Computed values

| crystal | symmetry | system | theory | modulus of elasticity in shear [GPa] | modulus of elasticity [GPa] | lab value |
|---|---|---|---|---|---|---|
| Na₂ZnH₄ | I4̄ | - | r²SCAN | 5 | 14 | - |
| ZrNi4In | F-43m | - | r²SCAN | 74 | 195 | - |
| SrAg₄Si₂ | Cmmm | - | r²SCAN | 34.9 | 92 | - |
| Y₃VBe₂B₁₂ | Pbam | - | r²SCAN | 156 | 368 | - |
| Ta₃Ru | Pm3̄n | - | r²SCAN | 102 | 268 | - |
| CoIn₂ | Fddd | NSP calculation | PBE | 28 | 76 | - |
| ReOsIr₂ | Cmcm | NSP calculation | PBE | 217 | 547 | - |
| EuHfZr₂N₄ | R3̄m | - | r²SCAN | 149 | 362 | - |
| CsAuI₂ | I4̄2m | - | r2SCAN+rVV10 | 5 | 13 | - |
| Na₄SiSe₄ | P4̄2₁c | - | PBE | 8.3 | 21 | - |
| lithium monosilicide | I4₁/a | - | r2SCAN+rVV10 | 41 | 99 | - |
| Ba₃Sc₄O₉ | R3̄m | - | r²SCAN | 68 | 174 | - |
| ScNi5 | P6/mmm | - | r²SCAN | 86 | 221 | - |
| La₂HgSb₄ | P4̄m2 | - | r²SCAN | 26 | 67 | - |
| Sc2In3 | P4/m | - | r²SCAN | 41 | 102 | - |
| BaMg₂FeH₈ | P3̄m1 | - | r²SCAN | 43 | 102 | - |
| Ba₅SiO₄Cl₆ | C2/c | - | r2SCAN+rVV10 | 19 | 49 | - |
| sodium chloride | F4̄3m | - | PBE | 3 | 10 | NaCl (rock salt, Fm-3m): shear modulus = 14.5 GPa (300 K, Hill average of measured single-crystal elastic constants, Brillouin scattering), Young's modulus = 40 GPa |
| Ti₂ZnB₂ | Cmmm | - | PBE | 141 | 330 | - |
| Ti₄CdZn | P4/mmm | NSP calculation | r²SCAN | 46 | 119 | - |
| K₂W₃Mo₃Te₆ | P2₁/m | - | r2SCAN+rVV10 | 23 | 57 | - |
| TiTa3Nb2Sn2 | Pmm2 | - | PBE | 32 | 91 | - |
| samarium orthoantimonate | P2/c | - | r²SCAN | 76.1 | 194 | - |
| NdYOs₃Si₃ | P4/nmm | NSP calculation | r²SCAN | 76.2 | 191 | - |
| MgNiPdIn | F-43m | - | r²SCAN | 35 | 95 | - |
| Li₁₅Sn₂Si | P6/mmm | - | r²SCAN | 23 | 54 | - |
| Cs₂Ag₃TlP₂ | R3m | - | r2SCAN+rVV10 | 3.9 | 11.3 | - |
| HoAu₃ | C2/m | - | r²SCAN | 30 | 82 | - |
| Rh₂Pd₂PtIn₆ | P4/mmm | - | PBE | 29.2 | 81 | - |
| vanadium monoxide | Pm3̄m | - | r²SCAN | 157 | 388 | - |
| Gd3Al2C2N2 | R-3m | - | r²SCAN | 117 | 281 | - |
| BeNiO₃ | R3m | - | r2SCAN+rVV10 | 68 | 166 | - |